Calculated properties

We ran DFT (PBE) on a (111) film of PtNi3 (thickness ≈ 8 Å, Ge substituted for the outermost Pt) and found that its mean NN distance is 2.528 Å, its vertical distance between the top and bottom atoms is 6.377 Å and its shortest interatomic distance between a substituted site and the remainder of the film is 2.586 Å.
We ran SCAN on A15 Nb3Al [Pm-3n] and found that its density of electronic states g(E) within roughly 0.4 eV on either side of the Fermi level is 1.240 states/eV per atom.
When a neutral Bi vacancy in a sheet of CdBiO2Cl (20-atom cell) is calculated with DFT (PBEsol), the vertical distance between the top and bottom atoms is 5.799 Å, the mean radial shift ⟨Δr⟩ of the defect's first neighbours (negative if inward) is 0.355 Å and the largest displacement of a host atom is 2.203 Å.
When Al2WMo3 [P2/m, #10] is calculated with SevenNet-0 (machine-learned potential), the Debye temperature from elastic constants is 197.1 K.
We ran PET-OMat-S (machine-learned potential) on a neutral S self-interstitial in anhydrite III (calcium sulfate) [P6222, #180] (vs. pure elements, 36 atoms/cell) and found that its ΔEf is 2.51 eV.
When the (110) surface plane of carbon [Fd-3m, #227] (hydrogen-terminated film, 6.3 Å thick) is calculated with DFT (PBE), the valence band maximum below the vacuum level is 3.31 eV.
We ran PET-OMAD-S (machine-learned potential) on the (100) surface plane of B2Te5 [I4/m, #87] (16.0 Å slab) and found that its specific surface energy is 0.24 J/m².
When a neutral H interstitial in TaTi3Si4 [Pmmm] (32-atom cell, from the pure elements) is calculated with PET-OMat-S (machine-learned potential), the ΔEf is 0.45 eV.